Simulation summary

PBE+D3(BJ) run on Bi₂Sb₂SeS₃Te₂ in Pm, isolated sheet, 2-layer finished: calculated smallest direct gap = 0.761 eV